| crystal | system | method | remark | result |
|---|---|---|---|---|
| bimolecular gas-phase abstraction step SiH₃ + MoOCl₄ → SiH₃Cl + MoOCl₃ | - | PW6B95-D3(BJ)//ωB97X-D3(BJ) | the same calculation in ωB97M-V missed its lab check on transition metals' reaction enthalpies | molar reaction enthalpy ΔrH at T = 298 K -255.0 kJ/mol |
| gas-phase reaction PdCp(allyl) + H2 → PdCpH + propene | - | ωB97M(2)//PBE0-D3(BJ) | not checked against measurements | ΔH(298 K) of reaction 142.4 kJ/mol |
| gas-phase reaction TeF2 + H2O → TeF(OH) + HF | - | PBE0-D3(BJ) | not checked against measurements | ΔH(298 K) of reaction 2.0 kJ/mol; entropy of reaction at 298 K and 1 bar 0 J/(mol K) |
| the gas-phase abstraction RuOF4 + SiH3 → RuOF3 + SiH3F | - | r2SCAN-D4//ωB97X-D3(BJ) | the same calculation in ωB97M-V missed its lab check on transition metals' reaction enthalpies | molar reaction enthalpy ΔrH at T = 298 K -283.8 kJ/mol |
| the gas-phase protolysis Mo(CH2CHCH2)Cp(CO)2 + HI → Mo(CH2CHCH2)I(CO)2 + CpH | - | r2SCAN-D4//ωB97X-D3(BJ) | the same calculation in ωB97M-V missed its lab check on transition metals' reaction enthalpies | molar reaction enthalpy ΔrH at T = 298 K 91.9 kJ/mol |
| gas-phase reaction Lu(OiPr)3 → LuH(OiPr)2 + Me2CO | - | ωB97M(2)//PBE0-D3(BJ) | not checked against measurements | ΔH(298 K) of reaction 216.6 kJ/mol |
| the gas-phase reaction Al(N(CH3)2)2Cp → AlCp + CH3N(CH3)N(CH3)CH3 | - | rev-vdW-DF2//PBE0-D3(BJ) | not checked against measurements | enthalpy change for the reaction at 298 K 237.7 kJ/mol |
| the gas-phase reaction SiMe3(NHMe) → SiHMe3 + HN=CH2 | - | ωB97M-V//PBE0-D3(BJ) | not checked against measurements | ΔH(298 K) of reaction 164.3 kJ/mol; reaction free energy at 298 K and 1 bar 121 kJ/mol; reaction free energy at 500 K and 1 bar 91 kJ/mol; reaction free energy at 700 K and 1 bar 61 kJ/mol |
| gas-phase reaction Mo(CO)5 + SiH3NHSiH3 → MoH(N(SiH3)2)(CO)5 | second reactant: a molecular model of an imide bridge; surface modeled: silicon nitride | PW6B95-D3(BJ)//ωB97X-D3(BJ) | not checked against measurements; the product's new H bridges the metal and a ligand's carbon | molar reaction enthalpy ΔrH at T = 298 K 55.7 kJ/mol |
| gas-phase reaction Ir(C5Me5)(CO)2 + NH3 → Ir(NH2)(CO)2 + C5Me5H | - | CCSD(T)//PBE0-D3(BJ) | not checked against measurements | ΔH(298 K) of reaction 167.8 kJ/mol |
| the gas-phase reaction Cd(NEtMe)2 → CdH(NEtMe) + MeN=CHMe | - | CCSD(T)//PBE0-D3(BJ) | not checked against measurements | ΔH(298 K) of reaction 51.3 kJ/mol |
| exchange reaction InF₃(g) + Al(C₂H₅)₃(g) → In(C₂H₅)F₂(g) + Al(C₂H₅)₂F(g) | - | PBE0-D3(BJ)//ωB97X-D3(BJ) | not checked against measurements | molar reaction enthalpy ΔrH at T = 298 K -170.8 kJ/mol |